When Ba₂RuTaO₆ (Fm3̄m, No. 225) is calculated with vdW-DF-C09 (remark: without LO-TO splitting), the highest Γ-point phonon frequency is 788 cm⁻¹.